Simulation summary

| compound | symmetry | case | theory | remark | result | lab value |
|---|---|---|---|---|---|---|
| rock-salt PbSe | - | - | DFT (PBEsol) | - | lattice parameter a 6.103 Å; crystal density 8.363 g/cm3; mean nearest-neighbour distance 3.051 Å; smallest first-neighbour distance of selenium 3.051 Å; distance from selenium to the furthest atom in its first coordination sphere 3.051 Å | a = 6.14 Å (rock salt, 298 K), density 8.15 g/cm³ (300 K) |
| Ga3Al | P4/mmm | - | PET-OMAD-S (machine-learned potential) | without LO-TO splitting | highest-frequency Γ mode without LO–TO splitting 221 1/cm | - |
| SnS | Cmcm | in the SnSe lattice | DFT-LDA | - | electron effective mass m* 0.15 m0 | unstrained SnS (Pnma): electron mass 0.45 m_e (density-of-states, approximate) |
| NaSH | Pbcm | - | RPBE | - | volume 18.8 Å³ per atom | - |